LAK on r²SCAN geometries gives an O atom (bonded to 1 Ga and 3 Zn; 2.90 Å from the defect) at an O vacancy holding one H (charge -1; as H on metal; the missing O was bonded to 3 In and 1 Zn; nearest metals Zn at 1.7 Å, In at 2.0 Å, In at 2.3 Å, In at 2.3 Å and Zn at 3.0 Å) in amorphous InGaZnO4 (remark: such values missed their lab check; a learned potential made the glass; it may ionize in a larger cell; metals trap two of the electrons, and in HSE06 such forms are almost never as stable as charge +1) a ¹⁷O C_Q of 2.14 MHz.